Computed values

V₂InO₆ (C2/m, monoclinic), +2.25% (001) biaxial strain / r2SCAN / volume 11.7 Å³/atom